LAK on r2SCAN geometries predicts that an O atom (bonded to 1 In, 1 Ga and 1 Zn; 3.47 Å from the defect) at an O vacancy (charge +2; the missing O was bonded to 2 In and 1 Zn; nearest metals Zn at 2.8 Å, In at 2.9 Å, Zn at 3.2 Å, In at 3.3 Å and Ga at 3.6 Å) in a-InGaZnO4 at a low density of 5.53 g/cm³ (remark: such values missed their lab check; a learned potential made the glass) has a ¹⁷O quadrupolar coupling constant C_Q of 3.61 MHz.